DFT results

When K_Mg in magnesium aluminium oxide spinel [Fd-3m] is calculated with DFT-HSE06, the nearest-neighbor K-O distance (charge state 0) is 2.13 Å, the off-center displacement of K (charge state 0) is 0.16 Å, the nearest-neighbor K-O distance (charge state -1) is 2.19 Å and the off-center displacement of K (charge state -1) is 0.02 Å. When interstitial K in α-quartz GeO2 [P3121] is calculated with DFT-r2SCAN, the nearest-neighbor K-O distance (charge state +1) is 2.39 Å.